Calculated properties

Cs2(CN)(N3) (Pnma) | G0W0 with the Bethe-Salpeter equation (from r²SCAN) | calculated Eg^opt (G0W0+BSE) 4.79 eV | G0W0-BSE energy of the first direct exciton 4.79 eV | calculated excitonic binding energy entering the optical bandgap 2.89 eV
TlPb2Nb3O10 (Pmc2_1) | G0W0 with the Bethe-Salpeter equation (from r²SCAN) (remark: estimated for the indirect exciton, with the direct one at 3.34 eV) | calculated Eg^opt (G0W0+BSE) 2.76 eV
LiPb2Br5 (C2/c) | G0W0 with the Bethe-Salpeter equation (from r²SCAN) (remark: estimated for the indirect exciton, with the direct one at 4.36 eV) | calculated Eg^opt (G0W0+BSE) 4.22 eV
alpha-NaOH (Cmcm) | G0W0 with the Bethe-Salpeter equation (from r²SCAN) | calculated Eg^opt (G0W0+BSE) 5.62 eV | G0W0-BSE energy of the first direct exciton 5.62 eV | calculated excitonic binding energy entering the optical bandgap 1.26 eV
KB5C (Pnma) | G0W0 with the Wannier-Mott model (from r²SCAN) (remark: with the binding by the Wannier-Mott model) | calculated Eg^opt (G0W0+BSE) 2.25 eV
Tl3(BH4)Br2 (P3m1) | G0W0 with the Wannier-Mott model (from r²SCAN) (remark: with the binding by the Wannier-Mott model) | calculated Eg^opt (G0W0+BSE) 4.08 eV
CsGaSe2-mC16 (C2/c) | G0W0 with the Bethe-Salpeter equation (from r²SCAN) | calculated Eg^opt (G0W0+BSE) 3.57 eV | G0W0-BSE energy of the first direct exciton 3.60 eV | calculated excitonic binding energy entering the optical bandgap 0.78 eV
GeH2·NH3·H2O (P2_1) | G0W0 with the Bethe-Salpeter equation (from r²SCAN) | calculated Eg^opt (G0W0+BSE) 3.82 eV | G0W0-BSE energy of the first direct exciton 3.84 eV | calculated excitonic binding energy entering the optical bandgap 1.11 eV
LaF3 (P6_3/mmc) | G0W0 with the Bethe-Salpeter equation (from r²SCAN) (remark: estimated for the indirect exciton, with the direct one at 10.56 eV) | calculated Eg^opt (G0W0+BSE) 10.39 eV [measured: LaF3 (P-3c1): band gap 10.0 eV (approximate)]
Ba2TiSnO6 (Fm-3m) | G0W0 with the Bethe-Salpeter equation (from r²SCAN) | calculated Eg^opt (G0W0+BSE) 3.97 eV | G0W0-BSE energy of the first direct exciton 4.03 eV | calculated excitonic binding energy entering the optical bandgap 0.93 eV
KAlMo2O8 (P-3m1) | G0W0 with the Bethe-Salpeter equation (from r²SCAN) | calculated Eg^opt (G0W0+BSE) 4.45 eV | G0W0-BSE energy of the first direct exciton 4.46 eV | calculated excitonic binding energy entering the optical bandgap 2.33 eV
CsCuCd2Se3 (Ama2) | G0W0 with the Wannier-Mott model (from r²SCAN) (remark: with the binding by the Wannier-Mott model) | calculated Eg^opt (G0W0+BSE) 0.34 eV
Hg2BOF3 (Cm) | G0W0 with the Bethe-Salpeter equation (from r²SCAN) | calculated Eg^opt (G0W0+BSE) 3.72 eV | G0W0-BSE energy of the first direct exciton 3.72 eV | calculated excitonic binding energy entering the optical bandgap 0.51 eV
RbSbF6 (R-3) | G0W0 with the Bethe-Salpeter equation (from r²SCAN) | calculated Eg^opt (G0W0+BSE) 7.52 eV | G0W0-BSE energy of the first direct exciton 7.55 eV | calculated excitonic binding energy entering the optical bandgap 3.00 eV
wurtz-kesterite Li2ZnGeSe4 | G0W0 with the Bethe-Salpeter equation (from r²SCAN) (remark: estimated for the indirect exciton, with the direct one at 3.25 eV) | calculated Eg^opt (G0W0+BSE) 3.17 eV [measured: band gap 2.5 eV (monoclinic, approximate value)]